Computed values

| Formula | Case | Functional | Remark | Result |
|---|---|---|---|---|
| bare W(110) surface | reaction Ru(EtCp)2 → C14H17Ru* + H* (by C-H scission; Ru(EtCp)2 = bis(ethylcyclopentadienyl)ruthenium) at a full inhibitor layer of (dimethylamino)trimethylsilane (bound by SiMe3(NMe2) → SiC5H14N* + ½ H2; 2.0 per nm²), less one molecule per cell,, 1.48 nm² of surface per supercell | r²SCAN+rVV10 | other bonds change too | reacting C-H distance at the transition state 1.41 Å; reacting H-W distance at the transition state 1.82 Å; reacting C-W distance at the transition state 2.10 Å |
| bare Ru(0001) surface | reaction Hf(MeCp)2Me(OMe) → C14H19HfO* + H* (by C-H scission; Hf(MeCp)2Me(OMe) = methoxo(methyl)bis(methylcyclopentadienyl)hafnium) at a full inhibitor layer of trimethoxy(propyl)silane (bound by Si(nPr)(OMe)3 → SiC6H15O3* + ½ H2; 1.9 per nm²), less one molecule per cell,, 1.57 nm² of surface per supercell | r²SCAN+rVV10 | an unconfirmed saddle; other bonds change too | reacting C-H distance at the transition state 1.48 Å; reacting H-Ru distance at the transition state 1.65 Å; reacting C-Ru distance at the transition state 2.09 Å |